Formula	Symmetry	System	Functional	Theoretical maximum gap around the Fermi energy [eV]	Theoretical ε(lowest unoccupied) − ε(highest occupied) [eV]
Ga3PAs2	P3m1	-	HSE06	1.724	1.724
orthorhombic GaAlAs₂	C222, No. 21	neutral interstitial Cu atom, 24-atom cell	PBE	0.417	0.000
monoclinic BiSb₃SeTe₅	Cm, No. 8	-	PBEsol0	0.781	0.781
GaBAsSb	R3m	-	PBE	0.685	0.685